Al₂HfO₆Sr (Imm2, no. 44); r2SCAN (remark: doubtful: it includes the strain energy of another functional's geometry); formation energy per atom: -3.40 eV atom⁻¹
t-HfO₂; PBE; formation energy per atom: -3.41 eV atom⁻¹ [expt.: HfO2 (monoclinic, P21/c): formation enthalpy -1144.7 kJ/mol, or -3.9547 eV/atom (298 K)]
ReSTe (P-6m2, no. 187); r2SCAN+rVV10 (remark: doubtful: it includes the strain energy of another functional's geometry); formation energy per atom: -0.04 eV atom⁻¹
Li₃S₄Sb (I-42m, no. 121); MACE-MPA-0 (machine-learned potential); formation energy per atom: -0.86 eV atom⁻¹
PtReSe₄ (P3m1, no. 156); PBEsol (remark: doubtful: it includes the strain energy of another functional's geometry); formation energy per atom: -0.07 eV atom⁻¹
N₄NbTaV₂ (Pm, no. 6); PBE; formation energy per atom: -1.13 eV atom⁻¹
KLa₂RbS₄ (C2/m, no. 12); rev-vdW-DF2 (remark: doubtful: it includes the strain energy of another functional's geometry); formation energy per atom: -2.05 eV atom⁻¹
AlBNP (R3m, no. 160); PBE+D3(BJ); formation energy per atom: -0.84 eV atom⁻¹
AlBGaN₃ (C222₁, no. 20); PBE; formation energy per atom: -0.82 eV atom⁻¹
ordered WSe₀.₅Te₁.₅ (P-3m1, no. 164), P-3m1 order with 20% unlike pairs; r2SCAN+rVV10; formation energy per atom: -0.19 eV atom⁻¹
Al₂C₄Ta₃Ti₃ (P-3m1, no. 164); LDA (remark: doubtful: it includes the strain energy of another functional's geometry); formation energy per atom: -0.82 eV atom⁻¹
HfNbAlC (P-3m1); PBE (remark: doubtful: it includes the strain energy of another functional's geometry); formation energy per atom: -0.65 eV atom⁻¹
InPbTe (R-3m, no. 166); r2SCAN+rVV10 (remark: doubtful: it includes the strain energy of another functional's geometry); formation energy per atom: -0.14 eV atom⁻¹
BaPb₃ (Pm-3m, no. 221); SevenNet-0 (machine-learned potential); formation energy per atom: -0.39 eV atom⁻¹ [expt.: BaPb3 (R-3m): formation enthalpy -42 kcal/mol (298 K)]
MnNiAs2S6 (C2); rev-vdW-DF2; formation energy per atom: -0.30 eV atom⁻¹
Ta3Nb4C7 (C2/m); PBE; formation energy per atom: -0.67 eV atom⁻¹
TaWAl (P-6m2); PBE; formation energy per atom: 0.19 eV atom⁻¹
C₂SiZr (P6₃mc, no. 186); PET-OMat-S+D3(BJ) (machine-learned potential); formation energy per atom: -0.01 eV atom⁻¹
ordered InSe₀.₅S₀.₅ (R3m, no. 160); r2SCAN+D3(BJ); formation energy per atom: -0.70 eV atom⁻¹
ScNbPS2 (R3m); PET-OMat-S (machine-learned potential) (remark: doubtful: it includes the strain energy of another functional's geometry); formation energy per atom: -1.17 eV atom⁻¹
SSeTi (P-6m2, no. 187); optB88-vdW; formation energy per atom: -1.25 eV atom⁻¹
O₆Se₂TiZr₃ (Pm, no. 6); PBEsol (remark: doubtful: it includes the strain energy of another functional's geometry); formation energy per atom: -2.74 eV atom⁻¹
ClH₂Na₂P (Pm, no. 6); MACE-MPA-0 (machine-learned potential) (remark: doubtful: it includes the strain energy of another functional's geometry); formation energy per atom: -0.61 eV atom⁻¹
VTi3Si8 (Pmm2); PET-OMAD-S (machine-learned potential); formation energy per atom: -0.61 eV atom⁻¹
AgO₂Rb₃ (R-3c, no. 167); PBE; formation energy per atom: -0.90 eV atom⁻¹
ordered Sc₀.₅Ga₀.₅N (P-3m1, no. 164); RPBE (remark: doubtful: it includes the strain energy of another functional's geometry); formation energy per atom: -0.97 eV atom⁻¹
CsPt₂S₃ (R-3m, no. 166); rSCAN (remark: doubtful: it includes the strain energy of another functional's geometry); formation energy per atom: -0.83 eV atom⁻¹
MoSi₂Ti (P2₁/m, no. 11); PBEsol; formation energy per atom: -0.59 eV atom⁻¹
ReO3-type O₃W; WC; formation energy per atom: -2.17 eV atom⁻¹ [expt.: formation enthalpy -843 kJ/mol (ReO3 type)]
LaMnSi₃ (P6₃/mmc, no. 194); PBE; formation energy per atom: -0.51 eV atom⁻¹
InGa3N4 (P-4m2); PET-OMat-S+D3(BJ) (machine-learned potential); formation energy per atom: -0.44 eV atom⁻¹
S₂Sc₂Se (P-3m1, no. 164); PET-OMat-S+D3(BJ) (machine-learned potential); formation energy per atom: -1.53 eV atom⁻¹